β-MoB2 in R-3m, Re replacing Mo (Re_{Mo}), 12.5% Re doping by GGA-PBEsol => a 3.001 angstrom, unit-cell parameter c 20.75 angstrom, average distance from the dopant site to its 10 nearest neighbors 2.327 angstrom, ΔV_atom/V_atom -0.367 %
monoclinic SnGe2Sb2Te6 in Cm, Bi replacing Ge (Bi_{Ge}) (site 1 of 2), substitution level 1/6 by r2SCAN+rVV10 => a 7.442 angstrom, b-axis lattice constant 4.303 angstrom, unit-cell parameter c 21.50 angstrom, average distance from the dopant site to its 3 nearest neighbors 3.038 angstrom, ΔV_atom/V_atom 1.606 %
α-cristobalite SiO2 by GGA-PBE => a 5.084 angstrom, unit-cell parameter c 7.099 angstrom, volumetric mass density 2.175 g cm⁻³, mean distance to the closest neighbouring atom 1.626 angstrom, mean nearest-neighbour (NN) distance of silicon for a coordination number of 4 1.626 angstrom [experiment: a = 4.97, c = 6.94 Å (low-cristobalite), density 2.26 g/cm³ (cristobalite, X-ray density, phase in fly ash sintered at 1200 C, X-ray diffraction)]
rhombohedral La2IrAgSb2 (lanthanum iridium silver antimonide) in R3m by GGA-PBE => a 4.758 angstrom, unit-cell parameter c 25.69 angstrom, volumetric mass density 8.124 g cm⁻³, mean distance to the closest neighbouring atom 2.825 angstrom, closest atom–atom distance 2.665 angstrom